First-principles data

B2Al5As4Sb3 (R3m) | PBEsol | calculated band gap 0.00 eV
MAX-phase Zr2InN, (0001)-plane biaxial strain: -1.5% | PBEsol | calculated band gap 0.00 eV
Pd3Te2 (R32) | HISS | calculated band gap 0.00 eV
Zr4ZnInN2 (P-6m2) | r2SCAN | calculated band gap 0.00 eV